Computed values

According to r²SCAN+rVV10, the band of the symmetric C-H stretch of CH2 bonded to C and N (2 modes per cell) at the reacting site after the step O-H* + Hf(NEtMe)4 → O-Hf(NEtMe)3* + HNEtMe on Ge(100)-(2×1), with one OH and one H on each dimer, and every OH on the same side of the row (1.3 nm² cell) (remark: not checked against measurements; this method's intensities are noisy on Si and Ge, and weak ones by twofold or more; the product may have lower forms) has an out-of-plane IR intensity per cell of 10 km/mol. At the PBE0-D3(BJ)//ωB97X-D3(BJ) level, gaseous FeI2(CO)3 (name: tricarbonyldiiodoiron) (remark: not checked against measurements; a ground state's spin is unsure; probably a little low, as the bonds to iodine come out too short) shows a vertical first electron affinity of 2.60 eV.